Simulation summary

* ordered CuGe0.75Si0.25O3 (space group #25): r2SCAN+rVV10 and HSE06 longitudinal piezoelectric e constant maximised over direction 0.03 C/m², maximum d_33 over all directions 0.4 pC/N, max. piezo charge constant d (shear mode) 1.0 pC/N, magnitude of d_h 0.2 pC/N, maximum longitudinal piezoelectric voltage coefficient g_33* 7.1 mV m/N, maximum thickness-mode electromechanical coupling coefficient k_t² 0.0 %
* huntite-type samarium ferroborate: r2SCAN+U and HSE06 longitudinal piezoelectric e constant maximised over direction 0.98 C/m², maximum d_33 over all directions 10.8 pC/N, max. piezo charge constant d (shear mode) 25.2 pC/N, magnitude of d_h 0.0 pC/N, maximum longitudinal piezoelectric voltage coefficient g_33* 73.9 mV m/N, maximum thickness-mode electromechanical coupling coefficient k_t² 2.4 %
* ordered Mg0.5Zn0.5S (space group #156): r²SCAN longitudinal piezoelectric e constant maximised over direction 0.36 C/m², maximum d_33 over all directions 5.7 pC/N, max. piezo charge constant d (shear mode) 10.5 pC/N, magnitude of d_h 0.2 pC/N, maximum longitudinal piezoelectric voltage coefficient g_33* 82.2 mV m/N, maximum thickness-mode electromechanical coupling coefficient k_t² 1.6 %
* VNbCu6Se8 (space group #111): r²SCAN longitudinal piezoelectric e constant maximised over direction 0.14 C/m², maximum d_33 over all directions 3.4 pC/N, max. piezo charge constant d (shear mode) 6.0 pC/N, magnitude of d_h 0.0 pC/N, maximum longitudinal piezoelectric voltage coefficient g_33* 50.0 mV m/N, maximum thickness-mode electromechanical coupling coefficient k_t² 0.4 %
* vanadium dioxyfluoride (space group #9): r²SCAN longitudinal piezoelectric e constant maximised over direction 4.10 C/m², maximum d_33 over all directions 44.0 pC/N, max. piezo charge constant d (shear mode) 89.6 pC/N, magnitude of d_h 26.3 pC/N, maximum longitudinal piezoelectric voltage coefficient g_33* 296 mV m/N, maximum thickness-mode electromechanical coupling coefficient k_t² 47.0 %
* Al10MgO16 (space group #160): r²SCAN longitudinal piezoelectric e constant maximised over direction 0.29 C/m², maximum d_33 over all directions 0.9 pC/N, max. piezo charge constant d (shear mode) 1.6 pC/N, magnitude of d_h 0.1 pC/N, maximum longitudinal piezoelectric voltage coefficient g_33* 12.1 mV m/N, maximum thickness-mode electromechanical coupling coefficient k_t² 0.3 %
* ordered Ga0.25Al0.75N (space group #6): r²SCAN longitudinal piezoelectric e constant maximised over direction 1.24 C/m², maximum d_33 over all directions 4.0 pC/N, max. piezo charge constant d (shear mode) 5.1 pC/N, magnitude of d_h 0.5 pC/N, maximum longitudinal piezoelectric voltage coefficient g_33* 44.9 mV m/N, maximum thickness-mode electromechanical coupling coefficient k_t² 4.5 %
* BiYCa2O6 (space group #146): r²SCAN longitudinal piezoelectric e constant maximised over direction 0.81 C/m², maximum d_33 over all directions 7.0 pC/N, max. piezo charge constant d (shear mode) 6.7 pC/N, magnitude of d_h 3.0 pC/N, maximum longitudinal piezoelectric voltage coefficient g_33* 50.9 mV m/N, maximum thickness-mode electromechanical coupling coefficient k_t² 2.9 %
* SrAu2GeS4 (space group I222): r2SCAN+rVV10 and r2SCAN longitudinal piezoelectric e constant maximised over direction 0.55 C/m², magnitude of d_h 0.0 pC/N, maximum longitudinal piezoelectric voltage coefficient g_33* 240 mV m/N, maximum thickness-mode electromechanical coupling coefficient k_t² 5.0 %, maximum thickness-shear-mode (TSM) coupling coefficient k² 28.9 %, maximum effective transverse piezoelectric stress constant of a clamped thin film 1.11 C/m²
* RuFeMg2O6 (space group #146): r2SCAN+U and HSE06 longitudinal piezoelectric e constant maximised over direction 1.44 C/m², maximum d_33 over all directions 7.4 pC/N, max. piezo charge constant d (shear mode) 14.5 pC/N, magnitude of d_h 3.5 pC/N, maximum longitudinal piezoelectric voltage coefficient g_33* 39.4 mV m/N, maximum thickness-mode electromechanical coupling coefficient k_t² 4.0 %
* Au3Y3Sb4 (space group #220): r²SCAN longitudinal piezoelectric e constant maximised over direction 1.09 C/m², maximum d_33 over all directions 12.5 pC/N, max. piezo charge constant d (shear mode) 21.7 pC/N, magnitude of d_h 0.0 pC/N, maximum longitudinal piezoelectric voltage coefficient g_33* 42.7 mV m/N, maximum thickness-mode electromechanical coupling coefficient k_t² 2.9 %
* barium dodecahydro-closo-dodecaborate (space group #159): r²SCAN longitudinal piezoelectric e constant maximised over direction 0.07 C/m², maximum d_33 over all directions 4.5 pC/N, max. piezo charge constant d (shear mode) 8.9 pC/N, magnitude of d_h 0.1 pC/N, maximum longitudinal piezoelectric voltage coefficient g_33* 115 mV m/N, maximum thickness-mode electromechanical coupling coefficient k_t² 0.4 %
* PdCrSbO6 (space group P42nm): r2SCAN+U and PBEsol+U longitudinal piezoelectric e constant maximised over direction 0.08 C/m², maximum d_33 over all directions 0.2 pC/N, max. piezo charge constant d (shear mode) 0.3 pC/N, magnitude of d_h 0.1 pC/N, maximum longitudinal piezoelectric voltage coefficient g_33* 1.5 mV m/N, maximum thickness-mode electromechanical coupling coefficient k_t² 0.0 %
* V3SnO9 (space group #9): r2SCAN+U and HSE06 longitudinal piezoelectric e constant maximised over direction 0.12 C/m², maximum d_33 over all directions 2.2 pC/N, max. piezo charge constant d (shear mode) 2.4 pC/N, magnitude of d_h 1.8 pC/N, maximum longitudinal piezoelectric voltage coefficient g_33* 29.7 mV m/N, maximum thickness-mode electromechanical coupling coefficient k_t² 0.3 %
* Cu2SiS3 (space group #36): r²SCAN longitudinal piezoelectric e constant maximised over direction 0.11 C/m², maximum d_33 over all directions 0.4 pC/N, max. piezo charge constant d (shear mode) 1.5 pC/N, magnitude of d_h 1.2 pC/N, maximum longitudinal piezoelectric voltage coefficient g_33* 4.6 mV m/N, maximum thickness-mode electromechanical coupling coefficient k_t² 0.1 %
* MoCrO4 (space group #109): r2SCAN+U and HSE06 longitudinal piezoelectric e constant maximised over direction 1.93 C/m², maximum d_33 over all directions 6.0 pC/N, max. piezo charge constant d (shear mode) 5.5 pC/N, magnitude of d_h 2.9 pC/N, maximum longitudinal piezoelectric voltage coefficient g_33* 37.1 mV m/N, maximum thickness-mode electromechanical coupling coefficient k_t² 5.7 %